DFT results

SiO2 on the polar faces of 4H-SiC, Si atom (bonded to 4 C at 1.79 to 1.90 Å; bonded to the added C; 5.8 Å into the 4H-SiC from the interface at the Si face (0001) of 4H-SiC) at interstitial C (charge 0; spin moment 2 μB; 6.8 Å into the 4H-SiC from the interface at the Si face (0001) of 4H-SiC) in a stack by r2SCAN ΔSCF on HSE06 geometries (remark: atoms' shifts narrowly missed their lab check; one small model of the interface; the mean of any spin-split line; the frozen core made Si's shifts 12% too large in test molecules) -> EB(Si 2p, with defect) − EB(Si 2p, same atom without defect) -0.25 eV
SiO2 on (001)-oriented Si0.75Ge0.25 strained to match the silicon lattice, Si atom (bonded to 3 Si at 2.32 to 2.36 Å and 1 Ge at 2.41 Å; 3.8 Å from the defect's centre; 7.7 Å into the Si0.75Ge0.25 from the interface) at a Ge vacancy (charge -2; 7.7 Å into the Si0.75Ge0.25 from the interface) in a stack by HSE06 ΔSCF (remark: atoms' shifts narrowly missed their lab check; one small model of the interface; the alloy is an ordered stand-in; the frozen core made Si's shifts 12% too large in test molecules) -> EB(Si 2p, with defect) − EB(Si 2p, same atom without defect) -0.79 eV
a-HfO2 on a-SiO2, Si atom (bonded to 4 O at 1.59 to 1.71 Å; 3.8 Å from the defect's centre; 0.9 Å into the amorphous SiO2 from the interface) at interstitial O (charge 0; 0.7 Å into the amorphous SiO2 from the interface) in a stack by HSE06 ΔSCF (remark: atoms' shifts narrowly missed their lab check; one small model of the interface; includes a wider rearrangement of the stack; atoms move off their sites; the frozen core made Si's shifts 12% too large in test molecules) -> Si 2p core-level shift with respect to the mean binding energy in the interior of a-SiO2 without the defect -0.47 eV
diamond cubic elemental silicon, complex of a substitutional Bi atom and a substitutional Te atom, charge +1, atom: Si with 3 Si at 2.34 to 2.36 Å and 1 Te at 2.56 Å, 2.6 Å from the defect by HSE06 ΔSCF on r2SCAN geometries (remark: such values missed their lab check; one k-point can split like atoms by about 0.3 eV; the frozen core may make Si's shifts 10 to 20% too large) -> change in silicon 2p binding energy from its perfect-crystal value 0.76 eV